| compound | system | functional | remark | reaction barrier with respect to the adsorbed initial state [eV] | TS energy relative to isolated reactants [eV] | activation barrier for the reverse reaction, starting from the adsorbed products [eV] |
|---|---|---|---|---|---|---|
| α-cristobalite SiO2(101) at a hydroxyl coverage of 4.9 nm⁻² (one OH per silanol Si) | reaction O-SiMe(NMe2)2* + NH3 → O-SiMe(NH2)(NMe2)* + HNMe2 (co-reactant's ligand exchange; following O-H* + SiMe(NMe2)3 → O-SiMe(NMe2)2* + HNMe2; the grafted Si is bonded to one O of the surface), 1.63 nm² cell | rev-vdW-DF2//r2SCAN+rVV10 | r2SCAN+rVV10 missed its lab check on barriers; a higher saddle may lie on the way; a lower path may exist | 1.56 | 0.93 | 1.28 |